Calculated properties

Crystal & Symmetry & System & Theory & Remark & Result \\
\hline
tetragonal ZrCuGeAs & #129 & after r2SCAN structural relaxation & HSE & - & resistivity–mean free path product for transport along a, constant-λ approximation 29.6 ×10⁻¹⁶ Ω m²; resistivity–mean free path product for transport along c, constant-λ approximation 95.9 ×10⁻¹⁶ Ω m²; ρ·λ (constant-MFP model, with ρ taken as 3/Tr σ) 38.5 ×10⁻¹⁶ Ω m² \\
gamma-TiCu & - & - & LAK & not checked against measurements & resistivity–mean free path product for transport along a, constant-λ approximation 10.1 ×10⁻¹⁶ Ω m²; resistivity–mean free path product for transport along c, constant-λ approximation 19.8 ×10⁻¹⁶ Ω m²; orientation-averaged ρ₀λ figure of merit in the constant-mean-free-path approximation 12.0 ×10⁻¹⁶ Ω m² \\
orthorhombic Ru5Si3 & #55 & r²SCAN meta-GGA geometry, axes labelled b, a, c from longest to shortest & LAK & - & resistivity–mean free path product for transport along a, constant-λ approximation 20.3 ×10⁻¹⁶ Ω m²; ρλ along the b axis at constant λ 25.4 ×10⁻¹⁶ Ω m²; resistivity–mean free path product for transport along c, constant-λ approximation 10.2 ×10⁻¹⁶ Ω m²; ρ·λ (constant-MFP model, with ρ taken as 3/Tr σ) 16.1 ×10⁻¹⁶ Ω m² \\
monoclinic Ta2Se3 & #11 & structure optimized with r2SCAN, axes chosen so that c > a > b & GGA-PBEsol & - & ρ·λ (constant-MFP model, with ρ taken as 3/Tr σ) 34.1 ×10⁻¹⁶ Ω m² \\
CuAu3 & Pm-3m & - & HSE & not checked against measurements & ρλ at constant λ 10.8 ×10⁻¹⁶ Ω m² \\
Heusler Cu2ScAl & - & - & RPBE & not checked against measurements & ρλ at constant λ 12.5 ×10⁻¹⁶ Ω m² \\
monoclinic Y5Ru2 & #15 & r²SCAN geometry, b < c < a setting & HSE & - & ρ·λ (constant-MFP model, with ρ taken as 3/Tr σ) 33.6 ×10⁻¹⁶ Ω m² \\
TiAs2 & Pnnm & r2SCAN structure, axes c < a < b & GGA-PBEsol & - & resistivity–mean free path product for transport along a, constant-λ approximation 106 ×10⁻¹⁶ Ω m²; ρλ along the b axis at constant λ 39.1 ×10⁻¹⁶ Ω m²; resistivity–mean free path product for transport along c, constant-λ approximation 54.3 ×10⁻¹⁶ Ω m²; ρ·λ (constant-MFP model, with ρ taken as 3/Tr σ) 56.2 ×10⁻¹⁶ Ω m² \\
C14 ScOs2 & - & - & HSE & not checked against measurements & resistivity–mean free path product for transport along a, constant-λ approximation 19.5 ×10⁻¹⁶ Ω m²; resistivity–mean free path product for transport along c, constant-λ approximation 6.43 ×10⁻¹⁶ Ω m²; orientation-averaged ρ₀λ figure of merit in the constant-mean-free-path approximation 11.6 ×10⁻¹⁶ Ω m² \\
monoclinic ZrCu & #11 & relaxed using the r2SCAN functional, a the shortest axis and c the longest & r²SCAN & the lattice has imaginary phonons at 295 K in one or more functionals & ρ·λ (constant-MFP model, with ρ taken as 3/Tr σ) 15.3 ×10⁻¹⁶ Ω m² \\
RhGa3 & P42/mnm & r2SCAN structure & r2SCAN + SOC & - & resistivity–mean free path product for transport along a, constant-λ approximation 81.3 ×10⁻¹⁶ Ω m²; resistivity–mean free path product for transport along c, constant-λ approximation 40.4 ×10⁻¹⁶ Ω m²; ρ·λ (constant-MFP model, with ρ taken as 3/Tr σ) 60.8 ×10⁻¹⁶ Ω m² \\
cubic trinickel silicide (Ni3Si) & #221 & after r2SCAN structural relaxation & GGA-PBEsol & - & ρλ at constant λ 26.4 ×10⁻¹⁶ Ω m² \\